crystal, symmetry, system, method, remark, result
amorphous In-Ga-Zn oxide (In:Ga:Zn = 2:3:1), -, "Ga atom (neighbours O at 1.82, 1.83, 1.83 and 1.89 Å; nearest metal Ga at 3.31 Å; 2.41 Å from the defect) at interstitial H (charge +1; as a hydroxyl; nearest metals Ga at 2.4 Å, Ga at 2.5 Å, Ga at 3.2 Å, Ga at 3.2 Å and In at 3.5 Å)", LAK ΔSCF on r²SCAN geometries, "not checked against measurements; a learned potential made the glass; includes a lasting rearrangement of the glass; without the cell's charged background, about 0.2 eV higher per unit of positive charge", Ga 2p XPS binding energy shift vs. the mean over Ga atoms in the defect-free film 0.06 eV
InP, -, "ruthenium atom occupying an indium lattice site, total spin moment of 0 μB in the +1 charge state and 1 μB in the 0 charge state", r2SCAN, "such barriers missed their lab check, and real ones can be far lower", "non-radiative electron-capture barrier by Marcus theory, starting from charge state +1 0.05 eV; height of the crossing point above the initial-state minimum in the configuration coordinate diagram, hole capture at q = 0 0.53 eV; Marcus barrier for hole capture in charge state 0 0.44 eV"
a-InZnO (In:Zn = 2:1), -, "O atom (bonded to 2 In and 2 Zn at 1.89 to 2.32 Å), quenched structure 7, no defects", r2SCAN, such values missed their lab check; a learned potential made the glass, nuclear quadrupole coupling constant C_Q of ¹⁷O 2.68 MHz; EFG asymmetry parameter η 0.34
"bare, unpassivated (110) In0.5Ga0.5As", -, "surface Ga atom (bonded to 3 As, and to 2 O of the adsorbate; 2.1 Å below the adsorbate-free surface's top heavy atom) beside reacted O3 (split into O2 (on As and Ga) and O (on As and Ga)), adsorbed at an areal density of 0.69/nm²", PBEsol ΔSCF on r²SCAN+rVV10 geometries, "its lab check passed, but had no case like this; the alloy is an ordered stand-in; its calibration, in a metal, may not carry over; other products may be lower", "Ga 2p3/2 binding energy (referenced to the vacuum level of the adsorbate-free surface, calibrated to one measured line) 1121.70 eV"
clean Cu(110), -, "O atom (in CO; bonded to C) of the adsorbed product of the step CoCp(CO)2 → Co(C5H5)(CO)* + CO*, adsorbed at an areal density of 0.93/nm²", RPBE ΔSCF on r²SCAN+rVV10 geometries, "its lab check passed, but had no case like this; the product may have lower forms", "O 1s BE (vs. EF, one-point calibration to experiment) 532.82 eV"
Ru(0001) with 1 ML of H in fcc sites, -, "Hf atom (in a molecule with no bond to the surface; bonded to 4 O) of intact adsorbed Hf(OMe)4, adsorbed at an areal density of 0.99/nm²", r²SCAN ΔSCF on r²SCAN+rVV10 geometries, "its lab check passed, but had no case like this; its calibration, in a metal, may not carry over; the hole is probably overscreened in this small cell; less sure for a transition metal in a compound", "Hf 4f7/2 BE (vs. EF, one-point calibration to experiment) 16.13 eV"
BaSnO3, Pm-3m, "cubic perovskite, [100] uniaxial-stress tensile loading, transverse and shear stresses relaxed", PBEsol, past the first instability in r2SCAN, true tensile stress at 7.5% strain 13.0 GPa; true tensile stress at 10% strain 15.4 GPa; true tensile stress at 12.5% strain 17.2 GPa; true tensile stress at 15% strain 18.4 GPa; true tensile stress at 17.5% strain 19.1 GPa; true tensile stress at 20% strain 19.6 GPa
AuAl2, Fm-3m, "fluorite-type structure, in shear on (111) along [11-2], other stresses relaxed", r2SCAN, -, Al–Al distance for the most elongated Al–Al neighbor pair under 0% shear strain 3.003 angstrom; Al–Al distance for the most elongated Al–Al neighbor pair under 1.4% shear strain 3.019 angstrom; Al–Al distance for the most elongated Al–Al neighbor pair under 3.5% shear strain 3.045 angstrom; Al–Al distance for the most elongated Al–Al neighbor pair under 7% shear strain 3.096 angstrom; Al–Al distance for the most elongated Al–Al neighbor pair under 10.5% shear strain 3.148 angstrom; Al–Al distance for the most elongated Al–Al neighbor pair under 14% shear strain 3.209 angstrom